Simulation summary

Ba2MgZn3As4 (space group P42/mcm) by r2SCAN+rVV10 → shear modulus of elasticity 30 GPa, modulus of elasticity 75 GPa
HgMnTeO$_6$ (space group P321, trigonal) by r2SCAN+U → shear modulus of elasticity 53 GPa, modulus of elasticity 142 GPa
Gd$_3$Mg$_2$AlSi$_2$O$_{12}$ (space group I4$_1$/acd, tetragonal) by DFT-r2SCAN → shear modulus of elasticity 92 GPa, modulus of elasticity 233 GPa
Ni$_5$Ge$_3$ (space group C2/c, monoclinic) by DFT-r2SCAN → shear modulus of elasticity 65 GPa, modulus of elasticity 173 GPa
CoNiAs$_2$ (space group Pmma, orthorhombic) by DFT-r2SCAN → shear modulus of elasticity 68 GPa, modulus of elasticity 175 GPa
MgAl2O4 spinel (space group Fd-3m) by DFT-r2SCAN → shear modulus of elasticity 108 GPa, modulus of elasticity 275 GPa [measured: shear modulus = 108 GPa, Young's modulus = 238 GPa (spinel, ceramic, 298 K)]
Ru$_8$CuAl (space group P2/m, monoclinic) by DFT-r2SCAN → shear modulus of elasticity 161 GPa, modulus of elasticity 405 GPa
Mg$_3$NiO$_4$ (space group Pm$\bar{3}$m, cubic) by r2SCAN+U → shear modulus of elasticity 129 GPa, modulus of elasticity 310 GPa
Li$_5$Ga$_2$SbSe$_8$ (space group P$\bar{4}$2m, tetragonal) by r2SCAN+rVV10 → shear modulus of elasticity 16 GPa, modulus of elasticity 41 GPa
Y$_{32}$RhBi$_{15}$Sb$_{16}$ (space group Pm$\bar{3}$m, cubic) by DFT-r2SCAN → shear modulus of elasticity 38 GPa, modulus of elasticity 95 GPa
YMgAlSiO$_6$ (space group Ibca, orthorhombic) by DFT-r2SCAN → shear modulus of elasticity 95 GPa, modulus of elasticity 241 GPa
Hf$_2$Bi (space group C2/m, monoclinic) by DFT-r2SCAN → shear modulus of elasticity 54 GPa, modulus of elasticity 138 GPa
Li2In5As3Te4 (space group I-4m2) by r2SCAN+rVV10 → shear modulus of elasticity 17 GPa, modulus of elasticity 44 GPa
Na$_2$Y$_2$Hg$_3$ (space group R$\bar{3}$m, rhombohedral) by r2SCAN+rVV10 → shear modulus of elasticity 12 GPa, modulus of elasticity 33 GPa
Hf$_3$CoCu$_3$Si$_2$ (space group P$\bar{6}$2m, hexagonal) by r2SCAN+rVV10 → shear modulus of elasticity 85 GPa, modulus of elasticity 216 GPa
Ca$_2$YAgAsBr$_5$ (space group P$\bar{3}$m1, trigonal) by r2SCAN+rVV10 → shear modulus of elasticity 12 GPa, modulus of elasticity 31 GPa